DFT results

crystal & symmetry & functional & energy of formation [eV/atom] \\
\hline
Mo6As5P & P-62m & MS0 & -0.3 \\